## non-crystalline SiC hydrogenated to 42 at.% H (cell formula Si40C44H60), reaction Si-CH3 + HCl → Si-Cl + CH4 of one molecule with one Si-CH3 bond, at one 1.89 Å bond picked as typical, with the attacked Si bonded to 3 C and 1 Si, and the leaving C to 3 H and 1 Si at angles of 107°, 107° and 119° to the bond
PBE0-D3(BJ) on r2SCAN+rVV10 geometries results
remark: the glass is a bond-switching model; the highest of 2 saddles
theoretical electronic gap of the cell at k = 0 in the transition state (TS): 3.96 eV

## the 180° domain wall on (10-10) in wurtzite ZnS, the zigzag inversion boundary IDB*
LDA on r2SCAN+rVV10 geometries results
remark: not checked against measurements
DW energy: 178.7 mJ/m²
Peierls energy barrier for one-step translation of the whole domain wall: 277.2 mJ/m²

## SiF* on Si-terminated C54-TiSi2(111) precovered with 8.8 Si*/nm², A = 1.36 nm²
rev-vdW-DF2 results
remark: this method missed its lab check on clean surfaces
E_form (ref. HF(g), SiH4(g), H2(g)): -0.91 eV

## Pt(111) with 0.9 F/nm² on the terrace, etch step *PtF5 + *F → PtF6(g) (the Pt is an adatom, and takes F from the terrace), cell area 1.07 nm²
r2SCAN+rVV10 results
remark: not checked against measurements; a higher saddle may lie on the way; a lower path may exist; its electronic state is in doubt; other bonds change too
activation barrier: 0.87 eV
reverse barrier from the adsorbed products: 0.77 eV

## reaction RuH2(PF3)4(g) + Al(CH3)3(g) + 1/2 H2(g) → RuAl(s) + 4 PF3(g) + 3 CH4(g)
ωB97M(2) with measured sublimation enthalpies and rev-vdW-DF2's formation energy of the solid results
remark: the same calculation in ωB97M-V missed its lab check
reaction enthalpy ΔH at T = 298 K: -0.41 eV

## gaseous PFCl⁻, singlet, anion of: chlorofluorophosphorus
PBE0-D3(BJ)//ωB97X-D3(BJ) results
E(triplet) − E(singlet): 0.30 eV

## initially bare diamond(100), with symmetric dimers (2×1), after adsorbing 23.7 H per nm², 1.01 nm² cell
HSE06//r2SCAN+rVV10 results
remark: a rebuilt layer, which a real surface needn't reach; r2SCAN+rVV10 missed its lab check on level shifts; r2SCAN+rVV10's magnetism here may be an artefact
vacuum potential energy step change from the unmodified surface, relative to the deep-slab potential: -2.81 eV

## gas-phase dissociation Zn(NHMe) → Zn + NHMe
ωB97M-V//ωB97X-D3(BJ) results
remark: not checked against measurements
BDE at 0 K: 0.61 eV

## Al2O3 on In0.5Ga0.5As(001) with As termination, As atom (bonded to 1 Ga at 2.49 Å, 1 As at 2.50 Å and 1 In at 2.63 Å; 0.0 Å from the defect's centre; 1.0 Å into the In0.5Ga0.5As from the interface) at an As dangling bond (backed by one As, one Ga and one In) (charge -1; 1.0 Å into the In0.5Ga0.5As from the interface) in a stack
DFT-HSE06 results
remark: one small model of the interface; the alloy is an ordered stand-in
ground-state intrinsic atomic orbital (IAO) charge on the arsenic atom: -0.14 e

## the gas-phase dissociation PH(SiH3) → PH + SiH3
B2GP-PLYP-D3(BJ)//ωB97X-D3(BJ) results
remark: not checked against measurements
BDE at 0 K: 2.78 eV

## amorphous TiO2 with 4.1 OH per nm², reaction [C6H5N]H* + Ru(EtCp)2 → [C6H5N]Ru(EtCp)* + EtCpH (Ru(EtCp)2 = bis(ethylcyclopentadienyl)ruthenium) at a full inhibitor layer of aniline (bound by aniline + OH* → C6H6N* + H2O; 2.7 per nm²), less one molecule per cell,, 1.46 nm² cell
optB88-vdW//r2SCAN+rVV10 results
remark: not checked against measurements; one patch of a glass that a learned potential made
ΔE_rxn (separated reactants → adsorbed products): -0.03 eV

## clean (0001) facet of Ru, reaction RuO4 → RuO3* + O* at a full inhibitor layer of 3-hexyne (bound by hexyne → C6H9* + ½ H2; 3.2 per nm²), in-plane cell area 1.57 nm², pressure of the gas 10 Pa
transition-state theory on optB88-vdW//r2SCAN+rVV10 results
remark: not checked against measurements; from a constrained structure, not a true saddle; its electronic state is in doubt; the adsorbed precursor is ionized, so this holds only at about one per cell; the top may be a constrained point on the way into the layer; with estimated vibrations
Arrhenius activation energy for reaction from the adsorbed state (250 °C): 0.23 eV
base-10 logarithm of the unimolecular rate constant from the adsorbed state in s⁻¹ at 250 °C: 9.4